Simulation summary

Compound & Symmetry & System & Method & Remark & Arrhenius activation energy at 300 °C of the net-transport (not tracer) diffusivity of Lu (along b) [eV] & Log10 of the net-transport (not tracer) diffusivity of Lu in cm²/s at 100 °C (along b) & Log10 of the net-transport (not tracer) diffusivity of Lu in cm²/s at 300 °C (along b) & Log10 of the net-transport (not tracer) diffusivity of Lu in cm²/s at 400 °C (along b) & Prefactor of the net-transport (not tracer) diffusivity of Lu (along b) [cm²/s] & Activation volume of the net-transport (not tracer) diffusivity of Lu (along b) [atomic volumes] \\
\hline
LuSi & Cmcm & stoichiometric crystal & r²SCAN + transition-state theory with r²SCAN vibrations & this method missed its lab check on diffusion in compounds; a lower path may exist & 5.08 & -68.0 & -44.0 & -37.4 & 5 & 1.53 \\